{"compound": "bare α-Al2O3(1-102)", "system": "ordered monolayer of the carboxylic acid C9H18O2 (R-COOH → RCOO* + H*, R = octyl, H* on a surface anion)", "method": "rev-vdW-DF2", "remark": "not checked against measurements; a small difference, which magnifies errors", "reaction energy per added molecule (on going from 2.74 to 4.11 per nm², negative if favourable) [eV]": -3.8}
{"compound": "bare Au(111)", "system": "ordered monolayer of the amine C10H6F17N (R-NH2 → RNH2*, R = 1H,1H,2H,2H-perfluorodecyl)", "method": "rev-vdW-DF2", "remark": "not checked against measurements; without the herringbone reconstruction; a small difference, which magnifies errors", "reaction energy per added molecule (on going from 2.29 to 2.75 per nm², negative if favourable) [eV]": -1.0, "reaction energy per added molecule (on going from 2.75 to 3.43 per nm², negative if favourable) [eV]": -1.1}
{"compound": "bare Cu2O(111)", "system": "ordered monolayer of the carboxylic acid C12H24O3 (R-COOH → RCOO* + H*, R = 11-hydroxyundecyl, H* on a surface anion)", "method": "BEEF-vdW on rev-vdW-DF2 geometries", "remark": "not checked against measurements; a non-stoichiometric surface may be more stable; a small difference, which magnifies errors; at one density or more, not every molecule is bonded to the surface; at one density or more, protons moved, so the layer isn't quite the equation's product; at one density or more, includes a rearrangement of the surface", "reaction energy per added molecule (on going from 3.23 to 4.84 per nm², negative if favourable) [eV]": -1.1}
{"compound": "clean wurtzite ZnO(10-10)", "system": "ordered monolayer of the phosphonic acid C6H7O3P (R-PO(OH)2 → RPO3H* + H*, R = phenyl, H* on a surface anion)", "method": "r²SCAN+rVV10 on rev-vdW-DF2 geometries", "remark": "not checked against measurements; a small difference, which magnifies errors; at one density or more, protons moved, so the layer isn't quite the equation's product", "reaction energy per added molecule (on going from 2.39 to 2.98 per nm², negative if favourable) [eV]": -3.6, "reaction energy per added molecule (on going from 2.98 to 3.98 per nm², negative if favourable) [eV]": -2.6}
{"compound": "bare Ag(111)", "system": "ordered monolayer of the sulfonic acid C12H26O3S (R-SO3H → RSO3* + ½ H2, R = dodecyl)", "method": "r²SCAN+rVV10 on rev-vdW-DF2 geometries", "remark": "not checked against measurements; a small difference, which magnifies errors", "reaction energy per added molecule (on going from 3.47 to 3.97 per nm², negative if favourable) [eV]": -2.4, "reaction energy per added molecule (on going from 3.97 to 4.63 per nm², negative if favourable) [eV]": -2.4}
{"compound": "bare RuAl(110)", "system": "ordered monolayer of the thiol C11H24S (R-SH → RS* + ½ H2, R = undecyl)", "method": "rev-vdW-DF2", "remark": "not checked against measurements; r2SCAN+rVV10's magnetism here may be an artefact; a small difference, which magnifies errors", "reaction energy per added molecule (on going from 3.19 to 3.99 per nm², negative if favourable) [eV]": -3.2, "reaction energy per added molecule (on going from 3.99 to 5.32 per nm², negative if favourable) [eV]": -2.3}
{"compound": "uncovered β-Ga₂O₃ (010) surface", "system": "ordered monolayer of the sulfonic acid C8H18O3S (R-SO3H → RSO3* + H*, R = octyl, H* on a surface anion)", "method": "r²SCAN+rVV10 on rev-vdW-DF2 geometries", "remark": "not checked against measurements; the uncoated surface has a lower, rebuilt form; a small difference, which magnifies errors", "reaction energy per added molecule (on going from 1.46 to 2.91 per nm², negative if favourable) [eV]": -3.0, "reaction energy per added molecule (on going from 2.91 to 4.37 per nm², negative if favourable) [eV]": -3.2}
{"compound": "unmodified aluminum (111)", "system": "ordered monolayer of the thiol C12H23F3S (R-SH → RS* + ½ H2, R = 12,12,12-trifluorododecyl)", "method": "r²SCAN+rVV10 on rev-vdW-DF2 geometries", "remark": "not checked against measurements; a thicker slab binds a little more weakly; a small difference, which magnifies errors", "reaction energy per added molecule (on going from 3.63 to 4.15 per nm², negative if favourable) [eV]": -1.4, "reaction energy per added molecule (on going from 4.15 to 4.84 per nm², negative if favourable) [eV]": -1.8}